ωB97M-V//ωB97X-D3(BJ) gives the gas-phase dissociation SnCl(OMe)⁺ → Sn(OMe) + Cl⁺ (remark: not checked against measurements) a dissociation energy at 0 K of 7.88 eV. a collision-limit estimate on ωB97M-V//PBE0-D3(BJ) predicts that the gas-phase reaction Si(nPr)Cl3 → Si(nPr)Cl2 + Cl (remark: not checked against measurements) has a common logarithm of an upper bound on the high-pressure-limit rate constant in s⁻¹ at 200 °C of -35.2, a common logarithm of an upper bound on the high-pressure-limit rate constant in s⁻¹ at 300 °C of -26.0 and a common logarithm of an upper bound on the high-pressure-limit rate constant in s⁻¹ at 400 °C of -19.6. r²SCAN predicts that an In atom (bonded to 6 O; 3.38 Å from the defect) at an O vacancy holding two H (charge 0; as two H on metals; the missing O was bonded to 2 In and 2 Zn; nearest metals In at 2.1 Å, Zn at 2.2 Å, Zn at 2.3 Å, In at 2.3 Å and Zn at 3.3 Å) in amorphous In-Zn oxide (In:Zn = 2:1) (remark: not checked against measurements; a learned potential made the glass; with the core hole its sign may differ) has an initial-state In 1s core-level binding energy shift relative to the In average in the defect-free film of 0.16 eV and a defect-induced initial-state shift in the In 1s binding energy of the same atom of 0.24 eV. HSE06 on r2SCAN geometries gives an O atom (of a hydroxyl; neighbours Zn at 1.98 Å (which has 4 O), Ga at 2.08 Å (5 O), In at 2.21 Å (5 O); H at 1.016 Å; 1.02 Å from the defect) at interstitial H (charge -1; as a hydroxyl; nearest metals Zn at 2.2 Å, Ga at 2.5 Å, Ga at 2.7 Å, In at 2.8 Å and Ga at 3.0 Å) in amorphous In-Ga-Zn-O (In:Ga:Zn = 1:3:2) (remark: such values missed their lab check; a learned potential made the glass; it may ionize in a larger cell; metals trap two of the electrons, and in HSE06 such forms are almost never as stable as charge +1; includes a lasting rearrangement of the glass) a ¹⁷O quadrupolar coupling constant C_Q of -2.19 MHz and an asymmetry η_Q of the quadrupole coupling tensor of 0.82. HSE06 gives the (Hf_Si–v_O) defect complex in α-quartz silicon dioxide (P3₂21) (net spin 0 μB at charge +2 and 1 μB at charge +1, in a metastable form at charge +2) (remark: one charge is never the lowest (negative U)) a (+/2+) CTL above the VBM of 3.23 eV and a (+/2+) CTL below the CBM of 4.59 eV. ωB97M-V/SMD//B3LYP-D4 predicts that the second transition state in the aqueous cleavage of the Al-N bond of [Al(OH)3-NH2]⁻ (a cluster model of AlN in an alkali) by HF (3 further explicit waters, etchant at 1 mol/L, a path on which the metal first binds the new group; at this point: Al-N breaks) has a WBI(Al–N_leaving) of 0.09, a partial charge on the central Al from IAO population analysis of 1.51 e and a leaving-nitrogen IAO charge of -0.85 e. RPBE on rescaled rev-vdW-DF2 geometries predicts that a substitutional Si atom in the top layer of Nb(110) (remark: the same calculation in rev-vdW-DF2 missed its lab check on pure metals) has a substitution energy E_sub (Si on the Nb site, elemental solid reference states) of -1.31 eV and a segregation energy relative to the equivalent site 4.6 Å below the surface (negative if this site is favored) of -0.27 eV. r2SCAN+rVV10 gives antipolar orthorhombic (Pbca) ZrO2 with Ba on 9.38% of the cation sites and compensating vacancies on 4.69% of the O sites (stress-free, one quasi-random Zr29Ba3O61 cell) an average effective coordination number of Ba of 6.9, a mean Ba bond length of 2.607 Å, an average effective coordination number of Zr of 6.5, a mean Zr bond length of 2.142 Å, an average effective coordination number of O of 3.2 and a mean O bond length of 2.145 Å. PBE0-D3(BJ)//ωB97X-D3(BJ) gives the gas-phase dissociative ionization e⁻ + Ru(chd)(CO) → Ru(chd) + CO⁺ + 2 e⁻ (chd: 1,3-cyclohexadiene) (remark: not checked against measurements) a thermochemical onset at 0 K of 16.45 eV. r²SCAN gives v_Al in PtAl (P2₁3) a defect relaxation volume (128-site supercell) of -4.6 Å3. r²SCAN predicts that Ti substituting for Si at the coincidence interface of C54 TiSi2(001) with Ta-terminated WC-type TaN(0001) (substituting for Si 1.2 Å from the interface plane, one antisite atom per 1.38 nm², matched at 7:19 surface cells, rotated by 4.2°, TaN strained by -1.2% and -1.8%, with a the shortest axis and c the longest) (remark: not checked against measurements; an idealized interface, with no sites tried inside the TaN; the host has moments that may be an artifact) has a solute binding energy relative to a substitutional site in bulk TiSi₂, negative if bound of -0.73 eV. r2SCAN-D4/SMD//B3LYP-D4 with no outer waters predicts that aqueous complex formation ([Co(H₂O)₆]^2+ + C₄H₄O₄^2- = [Co(C₄H₄O₄)(H₂O)₅] + H₂O) (ligand, in any protonation state: succinate) (remark: the same calculation in ωB97M-V/SMD missed its lab check; the method's mean absolute error on like measurements is 8.8 log units) has a log₁₀ K_bind (25 °C) of 14.4. r2SCAN-D4/SMD//B3LYP-D4 with no outer waters and a literature proton hydration energy gives the deprotonation of [YF₃(H₂O)₄] in water to give [YF₃(OH)(H₂O)₂]⁻, H₂O and H⁺ (remark: the same calculation in ωB97M-V/SMD missed its lab check; the method's mean absolute error on like measurements is 4.0 log units) an acidity constant pK_a at 25 °C of 12.0. one-shot HSE06 on r2SCAN+rVV10 orbitals and geometries gives an unsupported (011̄2) slab of corundum-type α-Al₂O₃ (space group R3̄c) containing 8 cation layers (indexed on a 4.8 × 4.8 × 13.0 Å cell, with 1 HF taken up on each face per 24 Å² cell) (remark: not checked against measurements; sensitive to the arrangement of H; the k-mesh can miss a band edge) an ionisation potential averaged over the two faces of 9.04 eV, an electron affinity χ (two-surface average) of 2.34 eV and a calculated VBM–CBM gap (counting any surface states) of 6.70 eV. LAK on r2SCAN geometries predicts that a Zn atom (bonded to 4 O at 1.92 to 2.10 Å) in amorphous gallium-zinc oxide (1:5 Ga:Zn) (defect-free, quenched sample 2) (remark: such values missed their lab check; a learned potential made the glass) has a ⁶⁷Zn quadrupole coupling constant (C_Q) of 23.9 MHz. rev-vdW-DF2//r2SCAN+rVV10 gives XeF2 adsorbed on Si0.5Ge0.5(100)-(2×1), with one H on each dimer atom (coverage 0.82 per nm², intact) (remark: not checked against measurements; one random arrangement of the alloy; at best metastable, as a reacted form is lower in r2SCAN+rVV10) a ΔE_ads (negative means binding) of -0.29 eV.